Computed values

Ti₃Ta₂Ge₃ [P6₃/mcm], neutral carbon interstitial, supercell size: 32 atoms; r2SCAN; maximum host-atom displacement Δr_max: 0.197 Å
RhCu₇ [Fm3̄m], neutral nitrogen interstitial, supercell size: 32 atoms; r2SCAN; maximum host-atom displacement Δr_max: 0.142 Å
LuNi4Cd [F-43m], neutral He interstitial, 24-atom cell; r2SCAN; maximum host-atom displacement Δr_max: 0.261 Å
AuCu₁₄Zn [Amm2], neutral nitrogen interstitial, supercell size: 48 atoms; r2SCAN; maximum host-atom displacement Δr_max: 0.129 Å